We ran optB88-vdW on rev-vdW-DF2 geometries on an ordered monolayer of the carboxylic acid C7HF5O2 (R-COOH → RCOO* + ½ H2, R = pentafluorophenyl) on bare Cu(100) substrate (surface density 2.63 molecules per nm², 1 in each cell) (remark: not checked against measurements) and found that its monolayer formation energy per molecule from the uncoated substrate and the vapor (negative values favorable) is -1.64 eV. We ran DD-r2SCAN on a substitutional aluminum impurity at the gallium site complexed with a substitutional lithium impurity at the gallium site (Al_Ga–Li_Ga) in GaN (total magnetization (μB): 3 for q = +1, 2 for q = 0) (remark: the same atoms are lower as another defect; the spin is unsure; such values missed their lab check) and found that its vertical emission energy for recombination of a conduction band electron with the defect in charge state +1 is 2.72 eV and its vertical valence-band-to-defect transition energy, initial charge +1 is 0.97 eV. We ran harmonic transition-state theory on optB88-vdW//rev-vdW-DF2 on the reaction Rh(acac)(CO)2* → Rh(acac)(CO)* + CO* on Rh(211) precovered with 7.3 CO per nm² (1.78 nm² cell, acac: acetylacetonate) (remark: the same calculation in rev-vdW-DF2 missed its lab check on clean surfaces' barriers; may be too fast, as any rise to the separated fragments isn't counted) and found that its log10 of the forward rate constant in s⁻¹ at 200 °C is 10.5, its log10 of the forward rate constant in s⁻¹ at 300 °C is 10.9, its log10 of the forward rate constant in s⁻¹ at 400 °C is 11.2 and its log10 of the reactive uptake coefficient at 300 °C, excluding site blocking by the layer is 0.0. We ran PBE0-D3(BJ) on r2SCAN+rVV10 geometries on the reaction P=O + H2 → P(H)-OH of one molecule with one P=O bond in borophosphosilicate glass with three B and two P to 14 Si (modelled as Si28B6P4O75) (at one 1.45 Å bond picked for a low product, with the attacked P bonded to 4 O, and the double bond's O to 1 P) (remark: not checked against measurements; the glass is a bond-switching model) and found that its relative energy ΔE of the reactant complex (free gas + empty glass = 0) is 0.33 eV. We ran r²SCAN on cadmium diffusion via vacancies in Ti5Si3 (No. 193) (substitutional on the Ti site, paired with V_Ti) (remark: not checked against measurements; an upper bound; activation energies built on it missed their lab check) and found that its Em along [001] is 2.81 eV, its upper bound on the 3D migration barrier is 3.62 eV and its maximum saddle-point energy of the dopant-moving jumps, with the lowest dopant–vacancy pair as zero is 1.13 eV. We ran ωB97X-D3(BJ) on gaseous Cu(nacnac)(NCMe)⁻ (doublet, anion of: (acetonitrile)(N,N'-dimethyl-2,4-pentanediiminato)copper) (remark: the ion is at best metastable) and found that its zero-point energy is 6.472 eV. We ran HSE06 on r2SCAN+rVV10 geometries on sphalerite-structure AlN:(Mg,W) with 6.25 at.% Mg and 2.08 at.% W relative to all cations (0 GPa, Al44Mg3WN48 quasirandom supercell, single configuration) (remark: not checked against measurements) and found that its energy relative to the wurtzite-type (B4) structure is 44.0 meV per formula unit. When a Ga atom (bonded to 4 O; 3.60 Å from the defect) at interstitial H (charge -1; as H on metal; nearest metals Ga at 1.5 Å, Ga at 2.6 Å, Ga at 2.6 Å, Ga at 2.7 Å and Ga at 3.4 Å) in amorphous-phase Ga2O3 is calculated with HSE06 on r2SCAN geometries (remark: such values missed their lab check; a learned potential made the glass; usually not the lowest form at this charge), the nuclear quadrupole coupling constant C_Q of ⁷¹Ga is 11.5 MHz. We ran LAK on r2SCAN geometries on an In atom (bonded to 6 O; 3.76 Å from the defect) at an O vacancy holding one H (charge +1; as H on metal; the missing O was bonded to 2 In and 1 Ga; nearest metals In at 2.0 Å, Ga at 2.0 Å, In at 2.1 Å, Ga at 3.2 Å and Zn at 3.6 Å) in amorphous In-Ga-Zn oxide (In:Ga:Zn = 2:1:2) (remark: such values missed their lab check, which had only other elements; a learned potential made the glass; includes a lasting rearrangement of the glass) and found that its C_Q (e²qQ/h) of ¹¹⁵In is 105 MHz. When the reaction Si-H* + Si2Cl6 → Si-Si(SiCl3)Cl2* + HCl (ligand exchange on a hydrogen-ended surface; SiCl3 = trichlorosilyl) on Si(110) with each surface Si atom capped by one hydrogen atom (A_cell = 1.25 nm²) is calculated with RPBE//r2SCAN+rVV10 (remark: not checked against measurements), the E_ads before reaction (negative = bound) is 0.34 eV, the energy of the separated products relative to the separated reactants is 1.45 eV, the reaction energy at the best site found, after byproduct desorption and relative to the separated reactants is 1.37 eV, the reaction energy ΔE from non-interacting reactants to adsorbed products, desorption not included is 1.50 eV and the E_des of the gas-phase product is -0.06 eV. When F on O's site next to a vacancy of O in θ-Al2O3 (C2/m) (charge 0, spin 1/2, on the O site with 3 Al at a mean 1.83 Å and the O site with 3 Al at a mean 1.79 Å, about C1 symmetry, nucleus: F with 3 Al at 1.92 to 2.14 Å, part of the defect, 2.14 Å from the atom with the most spin) is calculated with PBEsol on HSE06 geometries, the Voronoi atomic spin population ρ is 0.035 electrons. When the reaction Ir(CH2CHCH2)3* → Ir(CH2CHCH2)2(CH2CCH2)* + H* on Ir(111) precovered with 5.6 CO per nm² (1.61 nm² cell) is calculated with r2SCAN+rVV10//rev-vdW-DF2 (remark: the same calculation in rev-vdW-DF2 missed its lab check on clean surfaces' barriers; the barrier may be too low, as DFT didn't follow the whole path), the activation barrier relative to the adsorbed reactant is 0.55 eV. When a surface Hf atom (bonded to 5 O and F, and to C of the adsorbate; 3.4 Å below the adsorbate-free surface's top heavy atom) beside intact adsorbed Ru(EtCp)2 on am-HfO2 with a surface F concentration of 6.7 at./nm² (areal coverage of 0.84 per square nanometer) is calculated with PBEsol ΔSCF on r2SCAN+rVV10 geometries (remark: its lab check passed, but had no case like this; one small patch, and a learned potential made the glass; the surface is metastable, as it has a lower form; its calibration, in a metal, may not carry over; less sure, as electrons probably drifted into a level that the hole pulls down; less sure for a transition metal in a compound), the Hf 4f7/2 binding energy (referenced to the vacuum level of the adsorbate-free surface, calibrated to one measured line) is 22.08 eV. We ran HSE06//r2SCAN+rVV10 on fluorinated MgO(111) (13.1 nm⁻² bridging F) after adsorption of 1.1 nm⁻² HF (0.92 nm² slab cell) and found that its vacuum level offset between the modified and unmodified surfaces (modified minus unmodified), referenced to the bulk-like region of the slab is 0.81 eV. When an In atom (bonded to 6 O at 2.11 to 2.27 Å) in amorphous In-Zn oxide (In:Zn = 2:1) (defect-free, quenched sample 4) is calculated with HSE06 on r2SCAN geometries (remark: such values missed their lab check, which had only other elements; a learned potential made the glass), the C_Q (e²qQ/h) of ¹¹⁵In is 181 MHz. When gaseous WCl5(thf) (name: pentachloro(tetrahydrofuran)tungsten) is calculated with G0W0@ωB97X-D3(BJ)//ωB97X-D3(BJ) (remark: not checked against measurements), the binding energy of occupied level 19 counted down from the HOMO, degenerate levels counted once is 14.9 eV, the binding energy of occupied level 20 counted down from the HOMO, degenerate levels counted once is 15.5 eV, the binding energy of occupied level 21 counted down from the HOMO, degenerate levels counted once is 16.1 eV, the binding energy of occupied level 22 counted down from the HOMO, degenerate levels counted once is 16.3 eV, the binding energy of occupied level 23 counted down from the HOMO, degenerate levels counted once is 18.3 eV and the binding energy of occupied level 24 counted down from the HOMO, degenerate levels counted once is 18.5 eV. When a surface Mo atom (bonded to 10 Mo, and to 2 C and Hf of the adsorbate; 0.3 Å above the adsorbate-free surface's top heavy atom) beside intact adsorbed HfCp(NMe2)3 on adsorbate-free Mo(110) (areal coverage of 0.89 per square nanometer) is calculated with r2SCAN ΔSCF on r2SCAN+rVV10 geometries (remark: its lab check passed, but had no case like this; partly dissociated, with a bond stretched by over 18%), the Mo 3d5/2 core-level binding energy relative to EF (calibrated against one experimental peak) is 228.05 eV, the Mo 3d5/2 binding energy shift relative to the substrate peak is 0.16 eV, the ΔBE_initial(Mo 3d5/2) vs. substrate peak is 0.29 eV and the Mo 3d5/2 core-level shift from the substrate line (final-state part only) is -0.13 eV. We ran rev-vdW-DF2 with HSE06 band edges on a substitutional bismuth impurity at the gallium site (Bi_Ga) in Ga3AlP4 (No. 215) (chemically ordered alloy, elemental reservoirs (Δμi = 0 for all species)) (remark: not checked against measurements) and found that its ΔHf (EF = E_VBM + Eg/2) is 2.84 eV and its energetically most favorable charge state, Fermi level halfway between VBM and CBM is 0.00 e. When the aqueous-phase complexation reaction Ti(OH)4(H2O)2 + C6H15NO3 ⇌ Ti(C6H13NO3)(OH)2 + 4 H2O (ligand, in any protonation state: triethanolamine) is calculated with ωB97M-V/SMD//B3LYP-D4 with 12 explicit outer waters plus a DLPNO-CCSD(T) correction found without them (remark: not checked against measurements, and ωB97M-V/SMD's mean absolute error on binding constants is 2.5 log units), the logarithmic equilibrium constant log K at 25 °C is 14.5. When 1L CdCl2 on 1L GaSe in parallel orientation with AbbA BcA registry (stacking notation starts at the bottom, capitals mark anions, common in-plane lattice imposed on the layers) is calculated with r2SCAN+rVV10 (remark: not checked against measurements), the calculated Eg is 2.20 eV. When a substitutional sulfur impurity at the phosphorus site complexed with a phosphorus vacancy (S_P–V_P) in InP (charge +1, spin 1/2, about C1 symmetry, nucleus: P with 4 In at 2.54 to 2.56 Å, 2.56 Å from the atom with the most spin) is calculated with r2SCAN on HSE06 geometries (remark: this charge is never the stable one), the Voronoi atomic spin population ρ is 0.080 electrons. We ran r2SCAN+rVV10//rev-vdW-DF2 on AlH(N(CH3)2) adsorbed on Al/Ru-terminated RuAl(110) (remark: the same calculation in rev-vdW-DF2 missed its lab check; the slab's lower magnetic state isn't used) and found that its E_f (vs. Al(s), CH4(g), NH3(g), H2(g)) is -0.74 eV. When lithium hopping between interstitial positions in Zr (No. 194) is calculated with RPBE on r2SCAN geometries (remark: not checked against measurements), the solution energy at the highest saddle point, relative to bulk Li is 2.48 eV. When the transition state of the gas-phase oxidative addition Cu(acac) + Si2H6 → Cu(SiH3)2(acac) (singlet path; acac: acetylacetonate) is calculated with ωB97X-D3(BJ), the breaking Si-Si bond distance is 2.43 Å, the MBO(Si–Si) for the bond being broken is 0.70, the TS Cu-Si distance (shorter forming bond) is 2.33 Å, the transition-state Mayer bond order of the shorter forming Cu-Si bond is 0.48, the d(Cu-Si), longer forming bond is 2.34 Å and the Cu-Si Mayer bond order of the longer forming bond is 0.47. We ran HSE06 on a substitutional vanadium impurity at the hafnium site in HfSiO4 (No. 141) (charge -1, spin 1, about Cs symmetry, nucleus: O with 1 Si at 1.62 Å, 1 V at 2.01 Å and 1 Hf at 2.20 Å, 2.01 Å from the atom with the most spin) and found that its p-orbital spin population in the atom's PAW sphere is 0.004 electrons. We ran PBEsol on HSE06 geometries on a substitutional selenium impurity at the carbon site (Se_C) in 4H-SiC (4H polytype, charge +1, spin 1/2, on the hexagonal site of C, about Cs symmetry, nucleus: Si with 3 C at 1.84 Å and 1 Se at 2.35 Å, with the most spin) (remark: the isotropic part lacks core polarization) and found that its isotropic hyperfine interaction with the ²⁹Si nucleus is -44.5 MHz and its axial spin-dipolar term b of the ²⁹Si A-tensor (A∥ = a_iso + 2b) is -26.6 MHz. We ran B2GP-PLYP-D3(BJ)//ωB97X-D3(BJ) on the gas-phase dissociative ionization e⁻ + P(NMe2)2 → P(NMe2) + NMe2⁺ (rearranged) + 2 e⁻ (remark: not checked against measurements) and found that its thermochemical onset at 0 K is 8.50 eV. When Ru-site Si in amorphous Ru46W28N26 (mean across local environments, one per site) is calculated with RPBE on r2SCAN geometries (remark: not checked against measurements; a learned potential made the glass; some hops differ from the host atom's; only 1 site gave a value; sites were chosen for an easy hop of the host's atom), the vacancy binding energy, Eb, with a neighbouring Ru vacancy (positive if attractive) is 0.30 eV and the Q − Q_self for the vacancy hop, with Ru as the self-diffusing atom (barrier difference less binding) is -1.27 eV. We ran LAK on r2SCAN geometries on an O atom (bonded to 2 Ga and 1 Zn; 2.90 Å from the defect) at an O vacancy (charge 0; the missing O was bonded to 2 Ga and 1 Zn; nearest metals Ga at 1.5 Å, Ga at 1.7 Å, Zn at 2.0 Å, Zn at 3.5 Å and Ga at 3.6 Å) in amorphous InGaZnO_x (In/Ga/Zn molar ratio 1/1/2) (remark: such values missed their lab check; a learned potential made the glass) and found that its electric quadrupole coupling constant C_Q of the O-17 nucleus is 4.76 MHz. When a V_S–F complex near the a-HfO2/1L-WS2 interface (1.5 Å inside the WS2 monolayer, measured from interface 1) is calculated with HISS (remark: one site in one model; shallow levels aren't counted; includes a wider rearrangement of the stack; its depth differs with its charge), the energetically favoured charge state with the Fermi level at the valence-band maximum of single-layer WS2 is 1 e and the equilibrium charge state (EF at the 1L-WS2 CBM) is -2 e. When the reaction Mo(CH3NCH2)(N(CH3)2)3* → Mo(N(CH3)2)3* + CH3NCH2* on Mo/Si-terminated tetragonal MoSi2(110) is calculated with rev-vdW-DF2 (remark: this method missed its lab check), the activation barrier relative to the adsorbed reactant is 1.00 eV. We ran ωB97M-V/C-PCM//B3LYP-D4 on germanium Ge-Ge bond oxidation (aqueous, oxidizer H2SO5, cluster model Ge(GeH3)3-GeH3) (1 mol dm⁻³ preassociated etchant, 3 further water molecules treated explicitly, oxidation in one elementary step) (remark: this method missed its lab check) and found that its free energy of the pre-reaction complex with respect to the isolated reactants at 25 °C is 38.7 kJ mol⁻¹ and its product-complex free energy at 25 °C, referenced to the free reactants is -336.8 kJ mol⁻¹.